Computed values

When Al-site Ni (Ni_Al) in ordered In₀.₂₅Al₀.₇₅As in #215 (ordered alloy) is calculated with r2SCAN meta-GGA, the nearest-neighbour distance dNN of Ni (neighbour: As), charge 0 is 2.37 angstrom, the off-center displacement of Ni (charge state 0) is 0.01 angstrom, the nearest-neighbour distance dNN of Ni (neighbour: As), charge -1 is 2.37 angstrom, the off-center displacement of Ni (charge state -1) is 0.12 angstrom, the nearest-neighbour distance dNN of Ni (neighbour: As), charge -2 is 2.35 angstrom and the off-center displacement of Ni (charge state -2) is 0.01 angstrom.